First-principles data

rutile TiO₂ (space group P4₂/mnm), Ti monovacancy, charge -1, spin 1/2, about C1 symmetry, nucleus: Ti with 6 O at 1.77 to 2.14 Å, 2.88 Å from the atom with the most spin by r2SCAN on HSE06 geometries (remark: this charge is never the stable one; the state is in doubt) => CQ(⁴⁷Ti) -34.2 MHz, Voronoi spin population of the atom -0.002 electrons